Simulation summary

DFT (r2SCAN) run on intermetallic Rh2NbAl in Fm-3m, no. 225 finished: crystal density = 9.05 g cm⁻³, energy relative to competing phases = 139 meV/atom, cohesive energy of the solid = 5.92 eV per atom, Fermi-level density of states = 0.93 per eV per atom
DFT (r2SCAN) run on Ba4ZnInNb2O12 (001) in P4/mmm, no. 123 finished: surface energy = 0.98 J/m^2